First-principles data

[optB88-vdW//r2SCAN+rVV10] amorphous HfO2 with 6.7 OH per nm², (cyclopentadienyl)trimethoxohafnium adsorbed on a full inhibitor layer of acetylacetone (enol) (bound by Hacac + OH* → C5H7O2* + H2O; 3.3 per nm²), 1.19 nm² cell (remark: not checked against measurements; one patch of a glass that a learned potential made): adsorption energy for molecular (undissociated) adsorption, negative if favourable = -0.91 eV